Simulation summary

LAK on r2SCAN geometries predicts that a Zn atom (bonded to 4 O; 3.52 Å from the defect) at an O vacancy (charge +2; the missing O was bonded to 2 In, 1 Ga and 1 Zn; nearest metals Zn at 1.9 Å, Ga at 2.0 Å, In at 2.4 Å, In at 2.6 Å and Ga at 3.3 Å) in amorphous In-Ga-Zn-O (In:Ga:Zn = 2:1:2) (remark: such values missed their lab check; a learned potential made the glass) has a quadrupole coupling C_Q of ⁶⁷Zn of 33.9 MHz. DFT-PBEsol gives Co at the coincidence interface of Cu(111) with N-terminated wurtzite AlN(000-1) (one solute atom per 0.72 nm², matched at 13:9 surface cells, rotated by 13.9°, AlN strained by -2.2% and -2.2%) (remark: the same calculation in r2SCAN missed its lab check; an idealized interface, with no sites tried inside the AlN; the fracture surfaces are metastable; the conductor would break within itself first) a Rice-Wang change in the work of separation per solute atom (negative if embrittling) (solute on the Cu fracture surface) of -0.01 eV. r2SCAN+rVV10 gives the reaction O-Hf(C5H5)(NMe2)2* + H2 → O-HfH(C5H5)(NMe2)* + HNMe2 (co-reactant's ligand exchange; following O-H* + HfCp(NMe2)3 → O-Hf(C5H5)(NMe2)2* + HNMe2; the grafted Hf is bonded to one O of the surface) on α-cristobalite SiO2(101) terminated by 4.9 non-geminal single silanol groups per nm² (periodic surface cell, 1.63 nm²) a Bader charge of the reacting Hf atom at the transition state of 2.43 e and a Bader charge of the reacting N atom at the transition state of -1.22 e. DFT-r2SCAN predicts that the bcc Mo(110)/B20 PtAl(001) interface (layers listed bottom to top, 20:6 commensurate supercell, up to 1% strain, close-packed directions misaligned by 6° between successive crystals) (remark: an idealized interface) has an interlayer spacing (between the lower Mo and the upper PtAl) of 2.57 Å, a shortest Mo-Al distance (between the lower Mo and the upper PtAl) of 2.55 Å and a shortest Mo-Pt distance (between the lower Mo and the upper PtAl) of 2.58 Å. PBE0-D3(BJ)//ωB97X-D3(BJ) predicts that gaseous NbO(NH2)2 (name: diamidooxoniobium) (remark: not checked against measurements) has a vertical ionization energy of 7.31 eV, an adiabatic ionization energy of 6.99 eV, a vertical electron affinity of 0.41 eV, an adiabatic electron affinity of 0.49 eV and an anion vertical detachment energy of 0.51 eV. DFT-PBEsol gives Al/Pd(111) (single adatom) a distance to the nearest Pd atom (at the easiest hop's saddle) of 2.30 Å, a height above the clean surface's outermost atom (at the easiest hop's saddle) of 1.70 Å, a Bader charge (at the easiest hop's saddle) of 1.22 e and a magnitude of its Hirshfeld spin moment (at the easiest hop's saddle) of 0.00 μB. DFT-r2SCAN predicts that an O atom (bonded to 1 In and 3 Zn; 2.93 Å from the defect) at an O vacancy holding two H (charge +2; as one H on metal and a hydroxyl; the missing O was bonded to 2 In and 2 Zn; nearest metals Zn at 1.9 Å, In at 2.0 Å, In at 2.3 Å, Zn at 3.0 Å and Zn at 3.5 Å) in amorphous In-Zn-O with In:Zn = 1:2 (remark: such values missed their lab check; a learned potential made the glass) has a quadrupole coupling C_Q of ¹⁷O of 2.50 MHz and a field-gradient asymmetry η of 0.13. PBEsol + transition-state theory with r2SCAN vibrations predicts that Si_Nb-V_Nb pair in niobium disilicide (NbSi2) (P6_222, no. 180) (remark: the same calculation in r2SCAN missed its lab check on diffusion in compounds; a lower path may exist) has a log10 of the defect's own diffusion coefficient in cm²/s at 300 °C (in the basal plane) of -40.1.